When Au3Cd intermetallic [Fm-3m] is calculated with r2SCAN meta-GGA, the frequency of the lowest Γ-point optical mode (negative values denote imaginary frequencies) is 76.51 cm^-1.

When Sc2InAl2N5 [R-3m] (-1% uniaxial strain along [0001]) is calculated with GGA-PBEsol, the frequency of the lowest Γ-point optical mode (negative values denote imaginary frequencies) is 114.9 cm^-1.

When Ge2OF5 [C2/m] is calculated with DFT-LDA, the frequency of the lowest Γ-point optical mode (negative values denote imaginary frequencies) is 41.99 cm^-1.

When KCo2Al9 intermetallic [P6/mmm] is calculated with MACE-MPA-0 (machine-learned potential), the frequency of the lowest Γ-point optical mode (negative values denote imaginary frequencies) is 96.89 cm^-1.

We ran PET-OMat-S (machine-learned potential) on Li5Cl4Br [R-3m] and found that its frequency of the lowest Γ-point optical mode (negative values denote imaginary frequencies) is 50.71 cm^-1.

When In3GaSb2As2 [P3m1] is calculated with MACE-MPA-0 (machine-learned potential), the frequency of the lowest Γ-point optical mode (negative values denote imaginary frequencies) is 31.18 cm^-1.

When PtSe2 [P-3m1] (on the lattice of PtS2) is calculated with DFT-LDA, the frequency of the lowest Γ-point optical mode (negative values denote imaginary frequencies) is 192.0 cm^-1.

We ran CHGNet 0.3.0 (machine-learned potential) on Sc3AlN4 (scandium aluminum nitride) [Cmmm] (+2% [001] uniaxial strain, lateral dimensions fixed) and found that its frequency of the lowest Γ-point optical mode (negative values denote imaginary frequencies) is -93.45 cm^-1.